Compound, Case, Functional, Remark, Core-level Hf 4f binding-energy shift (relative to the mean line inside the orthorhombic Hf0.5Zr0.5O2) [eV]
(100)-oriented orthorhombic Hf0.5Zr0.5O2 on amorphous SiO2, Hf atom (bonded to 7 O at 2.03 to 2.23 Å; 6.4 Å into the orthorhombic Hf0.5Zr0.5O2 from the interface) in a stack, HSE06 ΔSCF, atoms' shifts narrowly missed their lab check; one small model of the interface; the alloy is an ordered stand-in; the frozen core made Hf's shifts 21% too large in test molecules, 0.04